Computed values

r2SCAN+rVV10 run on a free-standing (100) film of 6 cation layers cut from β (C2/m) Ga2O3, indexed on a 12.2 × 3.0 × 5.8 Å cell, 2×1 cell, with 2 HF taken up on each face per 35 Å² cell (remark: not checked against measurements) finished: mean metal–ligand bond length of surface H2O species attached to 1 metal centre = 1.99 angstrom, average Bader charge of surface H2O bonded to 1 cation = 0.08 e
r2SCAN+rVV10 run on polar o-phase (Pca21) Hf0.5Zr0.5O2 (100) film with 4 layers of metal ions and vacuum on both sides, polar axis: c, ordering: alternate Hf and Zr planes, adsorbate loading per face: 2 H2O per 26 Å² (remark: not checked against measurements) finished: average cation–H2O bond length for 1-fold coordinated H2O on the negative polar surface = 2.34 angstrom, avg. Bader partial charge of H2O (bound to 1 cation, negative polar surface) = 0.01 e